The (0001) surface of HfZr3 (P63/mmc) was studied in DFT-r2SCAN, where its work function φ equals 4.29 eV.

Sc6O5 (C2/m) was studied in RPBE, where its RPBE-calculated hydrogen adsorption energy ΔE_H* equals -0.42 eV.

Within r2SCAN+rVV10, MgHg2Te3 (P3m1) is found to have a ρ of 6.53 g/cm^3, an energy relative to competing phases of 8 meV atom⁻¹ and an atomization energy per atom of 2.24 eV per atom.

Within r2SCAN+rVV10, Sn2TiS4 (Pbam) is found to have a ρ of 3.96 g/cm^3, an energy relative to competing phases of 39 meV atom⁻¹ and an atomization energy per atom of 4.36 eV per atom.

Within DFT-r2SCAN, TlSc2C (P6_3/mmc) is found to have a ρ of 6.82 g/cm^3, an energy relative to competing phases of -3 meV atom⁻¹, an atomization energy per atom of 5.08 eV per atom and a DOS at the Fermi level of 0.24 per eV per atom.

Within OFR2, Pt2Ge3 (Pnma) is found to have a ρ of 11.64 g/cm^3 and a DOS at the Fermi level of 0.23 per eV per atom.

Within DFT-r2SCAN, a neutral oxygen vacancy defect in Ir2Ra3O9 (R-3c) (oxygen chemical potential at its upper limit) is found to have an E_form of 2.78 eV.

Within DFT-r2SCAN, a hydrogen interstitial in Ti6N (P-31m) is found to have a binding energy of an extra hydrogen atom to the host lattice of 0.78 eV, a partial atomic volume of a single added H atom of 1.0 Å3 and a change in total magnetization of the cell upon insertion of one H atom of 0.00 μ_B.

A (100) slab of Cu3Pd4Ge (I4/mmm) was studied in DFT-r2SCAN, where its E_surf equals 1.37 J/m².

The (101) surface of NaLiS (P4/nmm) was studied in r2SCAN+rVV10, where its E_surf equals 0.55 J/m².

Nb2FeMg2O8 (C2/c) was studied in DFT-r2SCAN, where its heat of formation equals -2.71 eV per atom.

Within RPBE, a (114) slab of Cu2Ni5V (I4/mmm) (non-spin-polarized) is found to have an E_surf of 1.71 J/m².